When HfCl4 adsorbed on amorphous SiO2 with 2.1 OSiMe3 and 2.1 OH per nm² (coverage 0.69 per nm², intact) is calculated with RPA@PBEsol//r²SCAN+rVV10 (remark: not checked against measurements; distant slab atoms move, so it may depend on the cell's size; one small patch, and a learned potential made the glass; the surface is metastable, as it has a lower form), the adsorption energy, negative when adsorption is favourable is -1.17 eV. When aniline adsorbed on bare Ge(100), with buckled dimers (p(2×2)) (coverage 0.78 per nm², intact) is calculated with ωB97M-V//r²SCAN+rVV10 (remark: the same calculation in r2SCAN+rVV10 missed its lab check), the adsorption energy, negative when adsorption is favourable is -1.45 eV. We ran vdW-DF2 on palladium acetylacetonate, Pd(acac)2, on clean Cu(111) (coverage 0.67 per nm², intact) (remark: the same calculation in r2SCAN+rVV10 missed its lab check) and found that its adsorption energy, negative when adsorption is favourable is -1.13 eV. When MoOCl4 on am-HfO2 with a surface OH concentration of 6.7×10¹⁴ cm⁻² (coverage 0.84 per nm², intact) is calculated with RPA+rSE@PBEsol//r²SCAN+rVV10 (remark: not checked against measurements; one small patch, and a learned potential made the glass; at best metastable, as a reacted form is lower in r2SCAN+rVV10; a bond of the surface opens), the adsorption energy, negative when adsorption is favourable is -2.21 eV. When Zr(NEtMe)4 adsorbed on hydroxylated α-Al2O3(0001), with 15.3 bridging OH per nm² (coverage 0.73 per nm², intact) is calculated with r²SCAN+rVV10 (remark: not checked against measurements), the adsorption energy, negative when adsorption is favourable is -1.34 eV. When cyclo[CH2CH2CH2CH2CH2](ads) on Ru(0001) is calculated with r²SCAN+rVV10//rev-vdW-DF2 (remark: the same calculation in rev-vdW-DF2 missed its lab check), the surface binding energy of the adsorbate, Eb (negative if bound) is -0.79 eV and the ΔEf [CH4(g)/H2(g) reference] is 3.14 eV. We ran HSE06-D3//r²SCAN+rVV10 on TaCl5 adsorbed on Si(100)-(2×1), with one Cl on each dimer atom (coverage 0.85 per nm², intact) (remark: not checked against measurements) and found that its adsorption energy, negative when adsorption is favourable is -0.50 eV. We ran HSE06-D3//r²SCAN+rVV10 on iPrOH adsorbed on Si0.5Ge0.5(100)-(2×1), with one Cl on each dimer atom (coverage 0.82 per nm², intact) (remark: not checked against measurements; one random arrangement of the alloy) and found that its adsorption energy, negative when adsorption is favourable is -0.27 eV. We ran RPBE-D3//r²SCAN+rVV10 on the Hacac(enol)/clean GaN(10-10) adsorption system (coverage 1.01 per nm², intact) (remark: not checked against measurements; at best metastable, as a reacted form is lower in r2SCAN+rVV10) and found that its adsorption energy, negative when adsorption is favourable is -1.97 eV. When CF2 precursor or reactant on an unpassivated α-MoO3(010) surface (coverage 0.77 per nm², intact) is calculated with r²SCAN+rVV10 (remark: not checked against measurements; electrons probably enter the slab's conduction band, so it's sensitive to the cell and method), the adsorption energy, negative when adsorption is favourable is -2.34 eV. We ran r²SCAN+rVV10//rev-vdW-DF2 on AlH3(N(CH3)3) adsorbed on Rh(111) precovered with 6.0 Cl per nm² (1.01 nm² cell) (remark: the same calculation in rev-vdW-DF2 missed its lab check on clean surfaces; an adsorbed state may be short-lived; it may split as it lands; the slab's lower magnetic state isn't used) and found that its surface binding energy of the adsorbate, Eb (negative if bound) is -4.02 eV and its ΔΔE_ads vs. clean surface (positive = weaker binding) is 0.62 eV. When Hf(NEt2)4 adsorbed on hydroxylated monoclinic ZrO2(-111), with 4.5 bridging OH per nm² (coverage 0.56 per nm², intact) is calculated with r²SCAN+rVV10 (remark: not checked against measurements; at best metastable, as a reacted form is lower in r2SCAN+rVV10), the adsorption energy, negative when adsorption is favourable is -1.80 eV. We ran r²SCAN+rVV10 on ZrCp(NMe2)3 adsorbed on β-Si3N4(0001) with 6.0 F and 6.0 NH per nm² (coverage 0.67 per nm², intact) (remark: not checked against measurements) and found that its adsorption energy, negative when adsorption is favourable is -0.73 eV. When Mo(N(CH3)2)4 adsorbed on Mo(321) is calculated with optB88-vdW//rev-vdW-DF2 (remark: the same calculation in rev-vdW-DF2 missed its lab check; some starts fell apart, so it may be short-lived), the surface binding energy of the adsorbate, Eb (negative if bound) is -4.26 eV and the ΔE_form (ref. Mo(s), CH4(g), NH3(g), H2(g)) is 4.57 eV. We ran r²SCAN+rVV10//rev-vdW-DF2 on O2 adsorbed on the (111) face of iridium with an existing adlayer of 1.2 EtCp/nm² (1.61 nm² cell) (remark: the same calculation in rev-vdW-DF2 missed its lab check on clean surfaces) and found that its surface binding energy of the adsorbate, Eb (negative if bound) is -1.70 eV. We ran RPBE//rev-vdW-DF2 on CH3CH2CH2CH3 adsorbate on CoSi2(111), Si-terminated (remark: the same calculation in rev-vdW-DF2 missed its lab check) and found that its surface binding energy of the adsorbate, Eb (negative if bound) is 0.19 eV and its ΔEf [CH4(g)/H2(g) reference] is 2.57 eV.